Computed values

HSE06 predicts that MnTl2F4 in I4/mmm (on the lattice of Cs2MnF4) has a largest local magnetic moment (spin contribution) of 4.643 μ_B.